AuAgCaSiS$_4$ in C2 by r2SCAN (remark: doubtful: the cell and its end members may not have kept one structure) → enthalpy of mixing ΔH$_{mix}$ from the I222 end members CaAu$_2$SiS$_4$ and CaAg$_2$SiS$_4$ 8.205 meV atom⁻¹
Ag$_5$Pt$_7$ in P2/m by TM (remark: doubtful: it includes the strain energy of another functional's geometry) → formation energy from the elements 0.0 eV/atom
MoW$_3$N$_4$ in Pmn2$_1$, neutral B interstitial, 32-atom cell, from the pure elements by PET-MAD-S 1.6 (machine-learned potential) → energy of formation 2.4 eV
Mo$_8$Ti in I4/mmm by PBEsol → formation energy from the elements -0.1 eV/atom
AgAuPdCa in I-4m2 by PET-OMat-S (machine-learned potential) → G$_{Hill}$ 34.42 GPa, polycrystalline Young's modulus (Hill) 90.45 GPa, second-order elastic constant C$_{11}$ 106.9 GPa, second-order elastic constant C$_{12}$ 61.55 GPa, second-order elastic constant C$_{13}$ 68.31 GPa, second-order elastic constant C$_{33}$ 123.3 GPa
Al$_4$Cu$_3$ in R3m by EAM (force field) → G$_{Hill}$ 51.90 GPa, polycrystalline Young's modulus (Hill) 138.8 GPa, second-order elastic constant C$_{11}$ 222.4 GPa, second-order elastic constant C$_{12}$ 104.1 GPa, second-order elastic constant C$_{13}$ 85.88 GPa, second-order elastic constant C$_{33}$ 280.4 GPa
SrSi$_6$ in Cmcm, Al-on-Si substitution (site 2 of 3), 1 in 36 by r²SCAN-L → density of electronic states g(E) within roughly 0.4 eV on either side of the Fermi level 0.272 states/eV per atom
La2Ta2O5Se2 in I4/mmm by PBEsol → second-order elastic constant C$_{33}$ 166.1 GPa, second-order elastic constant C$_{44}$ 37.03 GPa, Poisson's ratio (Voigt–Reuss–Hill average) 0.291, isotropic aggregate V$_P$ 5.174 km/s, shear sound speed (polycrystalline) 2.809 km/s, Debye temperature from elastic wave velocities 360.9 K
W$_2$NbTa(110) in P4/mmm, 6.8 Å film by PBEsol → surface energy γ 3.2 J/m²
MoNb$_2$CN$_2$ in P3m1, neutral Mo-site vacancy, 24-atom cell by r²SCAN+rVV10 → density of electronic states g(E) within roughly 0.4 eV on either side of the Fermi level 0.364 states/eV per atom
Al$_2$Ti in P6$_3$/mmc, vanadium-on-Ti substitution, 1 in 12 by PBEsol → ΔE$_{sub}$ 1.0 eV
Au$_4$Pd$_3$Y(100) in Immm, 7.9 Å film by HSE06 (remark: doubtful: it includes the strain energy of another functional's geometry) → surface energy γ 1.3 J/m²
NiRuTa$_2$Si$_2$ in R3m by HISS → calculated max. energy gap near E$_F$ 1.405 eV, calculated electronic gap between occupied and empty levels 1.405 eV
CdCa$_2$Sb$_2$(100) in Pnma, 10.7 Å film by HSE06 → calculated electronic band gap 1.3 eV
Ga$_2$Zn$_2$Au$_7$ in Imm2 by PBEsol → formation energy from the elements -0.1 eV/atom
YZr5N6 in C2/m, (010) surface, 4.9 Å film by HSE06 → calculated electronic band gap 0.0 eV